First-principles data

Within optB88-vdW//rev-vdW-DF2, the reaction Ru(dmpd)* + H* → Ru* + Hdmpd* on Ru(10-15) (Hdmpd: 2,4-dimethyl-1,3-pentadiene, dmpd: 2,4-dimethylpentadienyl) (remark: the same calculation in rev-vdW-DF2 missed its lab check; the saddle is only one stage's, and another may be higher; DFT didn't follow the whole path) is found to have an activation energy E_a (reference: reactants adsorbed separately) of 1.32 eV. the reaction Mo(CH2CHCH2)Cp(CO)2* + O* → Mo(CH2CHCH2)Cp(CO)* + CO2* on Mo(110) was studied in r2SCAN+rVV10//rev-vdW-DF2 (remark: the same calculation in rev-vdW-DF2 missed its lab check), where its activation energy E_a (reference: reactants adsorbed separately) equals 1.96 eV.